Calculated properties

With harmonic transition-state theory on rev-vdW-DF2, we obtain for the decomposition of adsorbed acetylacetonate to CH3CCHC(CH3)O* and O* over Mo(110) (acac: acetylacetonate) (remark: this method missed its lab check on barriers) a base-10 logarithm of the forward reaction rate constant in s⁻¹ at 200 °C of 10.2, a base-10 logarithm of the forward reaction rate constant in s⁻¹ at 300 °C of 10.7, a base-10 logarithm of the forward reaction rate constant in s⁻¹ at 400 °C of 11.1 and a log10(k_rev/s⁻¹) at 300 °C, per site at unit coverages of -5.1.

With harmonic transition-state theory on RPBE//rev-vdW-DF2, we obtain for the reaction Al(CH3CH(CH2)CH3)(Me-amd)* → Al(CH3CH(CH2)CH3)* + Me-amd* on Al-terminated θ-CuAl2(001) (Me-amd: N,N'-dimethylacetamidinate) (remark: the saddle has no imaginary mode on a rigid slab; DFT didn't follow the whole path) a base-10 logarithm of the forward reaction rate constant in s⁻¹ at 200 °C of 5.1, a base-10 logarithm of the forward reaction rate constant in s⁻¹ at 300 °C of 6.5, a base-10 logarithm of the forward reaction rate constant in s⁻¹ at 400 °C of 7.4 and a log10(k_rev/s⁻¹) at 300 °C, per site at unit coverages of 1.0.

With harmonic transition-state theory on RPBE//rev-vdW-DF2, we obtain for CH2OH(ads) → CH2(ads) + OH(ads) on Pt(111) a base-10 logarithm of the forward reaction rate constant in s⁻¹ at 200 °C of -1.6, a base-10 logarithm of the forward reaction rate constant in s⁻¹ at 300 °C of 1.0, a base-10 logarithm of the forward reaction rate constant in s⁻¹ at 400 °C of 2.9 and a log10(k_rev/s⁻¹) at 300 °C, per site at unit coverages of 8.6.

With harmonic transition-state theory on optB88-vdW//rev-vdW-DF2, we obtain for the W(110) surface reaction CpH_ads → Cp_ads + H_ads (remark: the same calculation in rev-vdW-DF2 missed its lab check on barriers) a base-10 logarithm of the forward reaction rate constant in s⁻¹ at 200 °C of 10.8, a base-10 logarithm of the forward reaction rate constant in s⁻¹ at 300 °C of 11.2, a base-10 logarithm of the forward reaction rate constant in s⁻¹ at 400 °C of 11.5, a log10(k_rev/s⁻¹) at 300 °C, per site at unit coverages of 5.3 and a log10 of the reactive uptake coefficient per gas-surface collision at T = 300 °C of 0.0.

With harmonic transition-state theory on optB88-vdW//rev-vdW-DF2, we obtain for the reaction Ru(cymene)(chd)* → Ru(chd)* + cymene* on Ru(0001) precovered with 10.1 H per nm² (1.59 nm² cell, chd: 1,3-cyclohexadiene, cymene: p-cymene) (remark: the same calculation in rev-vdW-DF2 missed its lab check on clean surfaces' barriers; the search may have missed a lower arrangement of the layer; the path may rise further; only an estimate, as no saddle converged; may be too fast, as any rise to the separated fragments isn't counted) a base-10 logarithm of the forward reaction rate constant in s⁻¹ at 200 °C of 3.5, a base-10 logarithm of the forward reaction rate constant in s⁻¹ at 300 °C of 5.1 and a base-10 logarithm of the forward reaction rate constant in s⁻¹ at 400 °C of 6.3.

With harmonic transition-state theory on optB88-vdW//rev-vdW-DF2, we obtain for the reaction C2H5* → CH3* + CH2* on Al-terminated γ-TiAl(110) (remark: the same calculation in rev-vdW-DF2 missed its lab check on barriers) a base-10 logarithm of the forward reaction rate constant in s⁻¹ at 200 °C of 0.0, a base-10 logarithm of the forward reaction rate constant in s⁻¹ at 300 °C of 2.2 and a base-10 logarithm of the forward reaction rate constant in s⁻¹ at 400 °C of 3.7.

With harmonic transition-state theory on RPBE//rev-vdW-DF2, we obtain for the reaction CHNH2* → CHNH* + H* on Ir(111) a base-10 logarithm of the forward reaction rate constant in s⁻¹ at 200 °C of 2.8, a base-10 logarithm of the forward reaction rate constant in s⁻¹ at 300 °C of 4.7, a base-10 logarithm of the forward reaction rate constant in s⁻¹ at 400 °C of 6.0 and a log10(k_rev/s⁻¹) at 300 °C, per site at unit coverages of 3.4.

Calculations on the H-transfer step from adsorbed BH2 to the Rh(211) surface, BH2* → BH* + H* with harmonic transition-state theory on RPBE//rev-vdW-DF2 yield a base-10 logarithm of the forward reaction rate constant in s⁻¹ at 200 °C of 12.8, a base-10 logarithm of the forward reaction rate constant in s⁻¹ at 300 °C of 12.9, a base-10 logarithm of the forward reaction rate constant in s⁻¹ at 400 °C of 12.9 and a log10(k_rev/s⁻¹) at 300 °C, per site at unit coverages of 9.5.